First-principles data

1. ZrSiO4 in I41/amd, interstitial Mg: hybrid DFT (HSE06) (remark: this charge state isn't settled) nearest-neighbor Mg-O distance (charge state -1) 1.88 Å